Formula & Space group & Case & Method & Result & measured \\
\hline
defect chalcopyrite MnGa$_{2}$Se$_{4}$ & - & - & r²SCAN+rVV10 & E$_{f}$ -0.8 eV/atom & - \\
Ca$_{2}$HfN$_{2}$H & No. 164 & wavelength: 1550, thickness: 10 & r²SCAN, for the best-conducting or the mean polarisation & lowest plasmon excitation energy (polarization-averaged or polarized along the best-conducting direction) 1.94 eV & - \\
Cs$_{2}$PbGeCl$_{6}$ & No. 146 & - & HSE06 & theoretical minimum direct band gap 2.69 eV & - \\
LiBiOF$_{2}$ & No. 129 & - & r²SCAN & mass per unit volume 7.40 g cm⁻³; energy above the convex hull of competing phases 36 meV atom⁻¹; cohesive energy per atom 4.09 eV/atom & - \\
ScZrMo$_{2}$C$_{4}$ & No. 164 & - & linear response in r²SCAN & r2SCAN electron-phonon coupling strength 0.82 & - \\
CsCaAuHg$_{3}$ & No. 156 & - & r²SCAN & room-temperature resistivity 50 micro-ohm cm & - \\
GeO2 & Pa-3 & - & r²SCAN, of the electrons alone, at long wavelengths & index of refraction (n) 2.207; birefringence magnitude 0.000 & GeO2 (amorphous): refractive index 1.603 (at 656 nm); GeO2 (hexagonal, P3121): size of the birefringence 0.04 \\
CaPd$_{3}$C & No. 221 & - & r²SCAN & magnetic moment per atom 0.0 μ_B/atom & - \\
NaCdAsTe$_{3}$ & No. 160 & - & r²SCAN & volume 31 Å^3/atom & - \\
CaCu$_{2}$P$_{4}$ & No. 139 & - & a learned potential, which relaxed it where DFT didn't & MLIP-relaxed volume 17.85 Å^3/atom; ΔE$_{f}$ (MLIP-only relaxation) -0.307 eV/atom; energy above the hull after geometry optimization with a machine-learning force field alone 180 meV atom⁻¹ & - \\
Tl3PS4 & I-43m & - & HSE06 & theoretical minimum direct band gap 2.68 eV; theoretical SOC-corrected band gap 2.03 eV; mass per unit volume 5.61 g cm⁻³; energy above the convex hull of competing phases 53 meV atom⁻¹ & Tl3PS4 (K3PS4 type, Pnma): density 6.04 g/cm³ (X-ray density, X-ray diffraction); Tl3PS4 (Pnma): band gap 2.0 eV (from S K emission and absorption edges, error 0.2 eV, X-ray emission and absorption) \\
ClCsF3RbSn & Pnma & - & r²SCAN+rVV10 & E$_{f}$ -2.6 eV/atom & - \\